DFT results

According to HSE06@PBE, InGaSTe (space group C2) has a calculated bandgap energy of 1.2 eV. According to LDA, Nb₂S₅ (space group Pmmn, #59) has a heat of formation of -0.8 eV atom⁻¹. According to r²SCAN, Nb₆B₃C (space group Amm2, #38) has a V/N of 12 A^3/atom. According to PBEsol, ordered In₀.₆Ga₀.₄As (space group Imm2, #44) (remark: doubtful) has an elastic-constant Debye temperature TD of 268.0 K. According to HSEsol, Mg₂ZnO₃ (space group P3̄m1, #164) has a calculated largest gap near EF of 3.883 eV and a calculated energy gap between occupied and unoccupied states of 3.883 eV. At the optB86b-vdW level, As substituting for Se (next to 3 Mo) in WMoSe4 (space group P-6m2) (1 in 16) (remark: doubtful) shows a net spin magnetization integrated over the cell of 0.145 μ_B and a maximum spin magnetic moment on a single atom of 0.021 μ_B. Experiment gives Ni (Fm-3m) a work function of 4.91 eV (mean of literature values). At the LDA level, the (311) face of fcc Ni (9.5 Å thick film) shows a WF of 5.1 eV. At the PET-MAD-S 1.6 (machine-learned potential) level, Cs₂PdPt₂S₄ (space group C2/m, #12) shows a G_VRH of 10.87 GPa, an E_Hill of 28.71 GPa, a highest phonon frequency at q = 0 for the cell used in the calculation of 381.4 cm-1, a ΔE_mix vs. Fmmm Cs₂Pt₃S₄ and Fmmm Cs₂Pd₃S₄ of -3.677 meV atom⁻¹, a Hill-averaged Poisson ratio of 0.320 and an isotropic aggregate VP of 2.618 km/s. At the r²SCAN+rVV10 level, neutral antisite Sb on the S sublattice (Sb_S) (site 1 of 4) in KSbP₂S₇ (space group C2, #5) (33-atom simulation cell) shows a calculated largest gap near EF of 1.416 eV and a calculated energy gap between occupied and unoccupied states of 0.802 eV. When TiN (Fm-3m) is measured, the work function is 3.74 eV (approximate value). At the LDA level, the (110) face of rock-salt TiN (space group Fm3̄m, #225) (8.9 Å thick film) shows a WF of 3.4 eV. At the LDA level, the (111) face of Ru₂P (space group Fm3̄m, #225) (15.8 Å thick film) shows a WF of 5.0 eV. At the PBEsol level, Na₃LiGe₈N₁₂ (space group Cm, #8) shows a V/N of 12 A^3/atom. At the BLYP level, La₄AgAuCu₂Se₈ (space group P2, #3) (remark: doubtful: it includes the strain energy of another functional's geometry) shows a heat of formation of -1.3 eV atom⁻¹. Experiment gives the (111) surface of W (Im-3m) a work function of 4.3 eV (single crystal, (111) face, thermionic emission). At the PBE level, the (111) face of α-W (21.1 Å thick film) shows a WF of 4.2 eV. According to PBE, a neutral S vacancy in SrCaSTe (space group R3m) (28-atom cell, from the pure elements) has a defect formation enthalpy ΔHf of 4.7 eV. According to optB88-vdW, GeBiSbTe4 (space group R3m) (remark: doubtful: it includes the strain energy of another functional's geometry) has a heat of formation of -0.2 eV atom⁻¹.